Q: What does a mean-field microkinetic model on RPBE//rev-vdW-DF2 (worse than guessing on published processes) give for two-step (AB) thermal ALD of Mo on single-crystal Mo(321), A = MoF6, B = CH3OH (doses: 10 Pa for 2 s then 100 Pa for 10 s, with 5 s purges) (remark: this model missed its lab check; every site acts as a step edge in the model; no growth of Mo, with solid MoF3 favoured; that may be false, as this functional puts deposition too far uphill)?
A: The net growth per cycle (GPC) of Mo at 100 °C is 0.00 atoms/nm² and the net growth per cycle (GPC) of Mo at 200 °C is 0.00 atoms/nm².